formula & space group & method & result \\
\hline
Bi7Ta3O18 & P1 & r2SCAN shifted to the HSE06 gap+SOC & refractive index at 589 nm (at 19° from c) 2.44; refractive index at 589 nm (at 8° from b) 2.49; refractive index at 589 nm (at 23° from a) 2.51 \\
BaWTeO₅F₂ & P2₁/c, #14 & HSE06 hybrid DFT & calculated least direct gap 4.55 eV; calculated band gap with spin-orbit coupling 4.51 eV; calculated least direct gap with spin-orbit coupling 4.51 eV \\
ilmenite NiTiO₃ & R-3, #148 & r2SCAN+U & gap slope with pressure -5.8 meV/GPa; calculated gap slope with log volume 1.15 eV; calculated least direct gap slope with log volume 1.21 eV; log moment slope with log volume 0.06; hydrostatic bulk modulus 199 GPa \\
ZnVO(AsO₄) & Pnma, #62 & r2SCAN meta-GGA & quadrupole coupling size (V) 10.9 MHz; highest NQR line (V) 2.33 MHz; field gradient Vzz (As) -7.49 ×10²¹ V/m²; field gradient's asymmetry (As) 0.37; quadrupole coupling size (As) 56.3 MHz; highest NQR line (As) 28.8 MHz \\